According to r2SCAN+D3(BJ), a two-dimensional crystal of RhNb2S6 (C2/m, monoclinic) (2L) has a mean nearest-neighbour distance of 2.384 Å, a vertical distance between the top and bottom atoms of 9.551 Å and an average spacing between neighboring layers of 5.908 Å.
According to HSE06, the (100) surface of BaCoNiP2 (I-4m2) (3.8 Å film) has a calculated Eg of 0.0 eV.
According to r2SCAN+D3(BJ), a neutral platinum-on-copper antisite defect in Al6CuPt2 (Immm, orthorhombic) (simulation box of 36 atoms) has a DOS within ~0.4 eV of EF of 0.372 states/eV per atom.
According to PET-OMat-S (machine-learned potential), a neutral hydrogen interstitial defect in GaPd2Mg (P4/mmm, tetragonal) (32-atom supercell, referenced to the pure elements) (remark: doubtful: it relaxed to a cell whose proportions differ from the given one's by over 8%) has a formation enthalpy of 0.7 eV.
At the LDA level, a substitutional magnesium impurity at the gallium site (site 1 of 2) in 3R-GaSe (1 out of 14) (remark: doubtful: it includes the strain energy of another functional's geometry) shows a substitutional energy of 0.0 eV.
According to HISS, ZnNiRhTa(100) (I-4m2, tetragonal) (5.8 Å thin film) has an electron work function of 4.5 eV.
According to PBEsol, the (100) surface of Cs2SnCl3Br (I4mm) (8.2 Å film) has a surface energy σ of 0.1 J/m^2.
At the PBEsol level, WMo6 (I4/mmm) shows a V/N of 15 Å3/atom.
According to HSE06, TiAg2Cu2Te4 (C2, monoclinic) has a photon energy at which the absorption coefficient reaches 10 μm⁻¹ of 2.135 eV, a spectral reflectance at 589 nm of 36.04 %, a refractive index n (λ = 589 nm) of 3.961, an extinction coefficient κ (λ = 589 nm) of 0.398, a refractive index n (λ = 193 nm) of 2.174 and an extinction coefficient κ (λ = 193 nm) of 1.858.
At the HISS level, trirutile Li2GeF6(101) (8.1 Å thin film) (remark: doubtful: it includes the strain energy of another functional's geometry) shows a surface energy σ of 0.3 J/m^2.
According to mBEEF, Nb3Ti3C2As2 (Cm, monoclinic) (remark: doubtful: it includes the strain energy of another functional's geometry) has a formation energy per atom of -0.8 eV per atom.
According to PBEsol, ZnRuLa(10-10) (P-62m, hexagonal) (18.0 Å thin film) has an electron work function of 2.9 eV.
According to PBEsol, a (001) slab of TiDyGe (about 8 Å thick, with lutetium in place of the outermost dysprosium) has an electron work function of 3.1 eV.
At the evGW@r2SCAN level, 3R-CuCNS shows a calculated Eg of 3.7 eV. Experiment gives CuCNS (R3m) an optical gap of 3.6 eV (β, p-type, absorption edge at 345 nm, diffuse reflectance).
At the r2SCAN+D3(BJ) level, a neutral arsenic vacancy in Hg3As2Cl2 (P-1, triclinic) (simulation box of 35 atoms) shows a mean outward relaxation of the nearest neighbours around the defect of -0.368 Å and a maximum atomic displacement in the host lattice of 2.207 Å.
According to r2SCAN, a neutral nitrogen-on-carbon antisite defect (next to 2 Hf and 4 Ta) in Ta2Hf2C3N (Pmmm, orthorhombic) (32-atom supercell, referenced to the pure elements) has a formation enthalpy of -0.6 eV.